{"formula": "α-cristobalite SiO2(101) with 4.9 single silanols per nm²", "case": "surface O atom (bonded to H and Si, and to Ti of the adsorbate; 0.1 Å above the adsorbate-free surface's top heavy atom) beside intact adsorbed Ti(OEt)4, coverage 0.61 per nm²", "xc": "r²SCAN+rVV10", "bond length O-H [Å]": 0.97, "bond length O-Si [Å]": 1.64, "bond length O-Ti (to the adsorbate) [Å]": 2.43}